DFT results

According to GGA-PBEsol, monoclinic Cd2 K2 S1 Te2 (#12) has a static permittivity of 12.8.
According to r2SCAN meta-GGA, substitutional Ta on the Ti site (Ta_Ti) in rhombohedral C5 Hf2 Nb2 Ti1 (#160) (substituted fraction x = 1/4) has a lattice constant a of 3.196 Å, a lattice constant c of 39.16 Å, a mean distance from the doped site to its 6 nearest neighbours of 2.226 Å and a change in volume per atom of 0.377 %.
According to r2SCAN+rVV10, substitutional Au on the Pt site (Au_Pt) in rhombohedral N2 O2 Pt1 (#166) (substituted fraction x = 1/7) has a lattice constant a of 3.153 Å, a mean distance from the doped site to its 6 nearest neighbours of 2.108 Å and a change in volume per atom of 1.135 %.
At the HISS level, substitutional Si on the Al site (Si_Al) (5-fold site) in orthorhombic Al2 Ca1 Zn2 (#67) (substituted fraction x = 1/12) shows a density of states within about 0.4 eV of the Fermi level of 0.268 states/eV per atom.
According to GGA-PBEsol, a 2D sheet of Cd2 Cl6 Mg1 has an electron affinity of 3.71 eV.
According to SCAN+rVV10, trigonal Br4 Sb4 Se1 Te3 (#156) has a volume of 32.3 Å³/atom.
At the GGA-PBEsol level, substitutional Ag on the In site (Ag_In) in tetragonal In2 La1 Mg1 Zn1 (#119) (substituted fraction x = 1/10) shows a density of states within about 0.4 eV of the Fermi level of 0.433 states/eV per atom.
According to r2SCAN meta-GGA, monoclinic Mg4 Ni1 O5 (100) (#12) (t_film = 17.1 Å) has a surface energy of 3.43 J/m2.
According to HSE06 hybrid DFT, orthorhombic Ag1 Au1 K2 S2 (#38) has a volume of 26.1 Å³/atom.
According to GGA-PBEsol, substitutional Si on the Al site (Si_Al) (site 1 of 3) in orthorhombic Al4 Au3 Mg1 Sr2 (#21) (substituted fraction x = 1/12) has a substitution energy of 0.28 eV.
At the r2SCAN meta-GGA level, substitutional Nb on the Ni site (Nb_Ni) in 2H-BaNiO₃ (#194) (substituted fraction x = 1/6) shows a lattice constant a of 5.703 Å, a lattice constant c of 4.852 Å, a mean distance from the doped site to its 6 nearest neighbours of 1.991 Å and a change in volume per atom of 3.467 %.
According to GGA-PBEsol, a neutral Zr vacancy (V_Zr) in monoclinic Cl6 Hg3 S2 Zr1 (#14) (pure-element reservoirs, 48-atom supercell) (remark: doubtful: the cell, or its vacuum, may be too small for this result) has a defect formation energy of 11.38 eV.